Crystal & Space group & Theory & B–O nearest-neighbor distance [angstrom] & Mn–O nearest-neighbor distance [angstrom] \\
\hline
Mn2O(BO3) & P21/c & r2SCAN+U & 1.35 & 1.89 \\